DFT results

Q: What does optB86b-vdW give for LaFCl2 (space group No. 160) (at a pressure of 8 GPa)?
A: The calculated band gap is 3.88 eV.

Q: What does r²SCAN0 give for Ba3CaAg4Se2Te2F4 (space group No. 107) ((001) in-plane biaxial strain of +2.4%)?
A: The calculated band gap is 2.84 eV.

Task: estimate the PBEsol+DMFT result for Ta5Ru (space group No. 65) (strained +4.5% in shear between [010] and [100]).
Answer: calculated band gap 0.00 eV

Task: estimate the DFT-HSE06 result for ordered Ge0.4Si0.6 (space group No. 74).
Answer: calculated band gap 1.00 eV

Task: estimate the DFT-HSE06 result for CsF (space group No. 225) (in the TlF lattice).
Answer: calculated band gap 6.98 eV
In the lab, unstrained CsF (rocksalt, Fm-3m) shows a band gap of 9.9 eV.

Task: estimate the PBE0@PBE result for Ca2BiTaO6 (space group Amm2).
Answer: calculated band gap 5.03 eV

Task: estimate the DFT-PBEsol result for MgAlInS2Te2 (space group No. 5) (in the CdAlInS2Te2 lattice).
Answer: calculated band gap 1.45 eV

Task: estimate the HISS result for Fe3Sn (space group No. 194) (uniaxial strain ε = -0.5% along [1-100]).
Answer: calculated band gap 0.00 eV

Q: What does DFT-r2SCAN give for PdPtCu2O4 (space group No. 10)?
A: The calculated band gap is 0.00 eV.

Q: What does r²SCAN+rVV10+SOC give for 1T-NbSe2 (uniaxially strained by +2.4% along [1-100], zero transverse strain)?
A: The calculated band gap is 0.00 eV.
As measured, unstrained NbSe2 (trigonal prismatic polymorph) has a band gap of 0 eV (a metal, no gap).

Q: What does B3PW91 give for HfSi5N8 (space group No. 82)?
A: The calculated band gap is 5.15 eV.

Q: What does PBEsol+DMFT give for CuBC4N4 (space group No. 215)?
A: The calculated band gap is 5.68 eV.

Q: What does DFT-PBEsol give for Bi2GeO5 (space group No. 36)?
A: The calculated band gap is 2.30 eV.
Measurements on Bi2GeO5 (orthorhombic, Cmc21) find an optical gap of 3.35 eV (powder, nanostructure, from absorption edge near 370 nm, nanosheet microflowers, UV-vis diffuse reflectance).

Task: estimate the DFT-HSE06 result for tetragonal WO3 (space group No. 129) (strained +2.25% in shear between [001] and [100]).
Answer: calculated band gap 1.72 eV
As measured, unstrained WO3 (P21/c) has a band gap of 2.6 eV.

Task: estimate the r²SCANh result for BiF3 (space group No. 194) (at a pressure of 10 GPa).
Answer: calculated band gap 6.96 eV

Q: What does r²SCANh give for YScGa2N4 (space group I-4m2)?
A: The calculated band gap is 2.62 eV.

Task: estimate the HSE12 result for LuCo2Ga2 (space group No. 139).
Answer: calculated band gap 0.00 eV

Task: estimate the DFT (LDA) result for CaMgZn2Se4 (space group No. 44) (remark: doubtful: a label or description may not fit the structure that was computed).
Answer: calculated band gap 1.40 eV

Task: estimate the BEEF-vdW result for IrPt12Ga3 (space group No. 123).
Answer: calculated band gap 0.00 eV

Q: What does DFT-HSE06 give for La6GdSe8 (space group No. 225) ((001) in-plane biaxial strain of -2.4%)?
A: The calculated band gap is 0.00 eV.

Task: estimate the DFT (LDA) result for MgAg2F12 (space group No. 115).
Answer: calculated band gap 0.64 eV

Task: estimate the DD-RSH-CAM result for C8H8BrNO2 (space group No. 4) (at a pressure of 1 GPa).
Answer: calculated band gap 4.93 eV

Task: estimate the WC result for BaCu2P2 (space group No. 139).
Answer: calculated band gap 0.00 eV

Task: estimate the DFT-HSE06 result for Cs2TlCl5 (space group I4mm) (+1.5% uniaxial strain along [110], other dimensions held).
Answer: calculated band gap 3.64 eV